First-principles data

rev-vdW-DF2 predicts that the transition state for diffusion of P into the Si/Ti-terminated C54-TiSi2(131) surface (axes a < b < c, 1.4 P atoms/nm², between its most stable site up to 2.15 Å deep and that 2.15 to 4.3 Å deep) (remark: the saddle leads to a state with a displaced host atom) has a lower of the two P vibrational frequencies perpendicular to the path (host atoms fixed) of 292 cm⁻¹ and a ν$_{⊥}$(P) (higher of two modes perpendicular to the path, fixed host) of 407 cm⁻¹.